Calculated properties

crystal, space group, case, theory, γ_surf [J m⁻²]
Li2BaI4, Cccm, (112) surface, r2SCAN+rVV10, 0.2